Within SCAN, Cs2 I6 Mo1 in No. 164 (remark: doubtful: it includes the strain energy of another functional's geometry) is found to have a ΔE$_{f}$ of -1.10 eV per atom. Within HSE06 hybrid DFT, Al2 Co1 Ir1 in No. 123 (superlattice, 4/4 stacking) is found to have a calculated bandgap energy of 0.00 eV. Within SevenNet-0 (machine-learned potential), Ag1 Co1 Cu4 Ta2 in No. 25 (superlattice, 1/1 stacking) is found to have a V/N of 13.7 Å^3/atom. Within MACE-MPA-0 (machine-learned potential), Bi1 In2 O6 Y1 in No. 187 (superlattice, 2/2 stacking) is found to have a V/N of 15.1 Å^3/atom.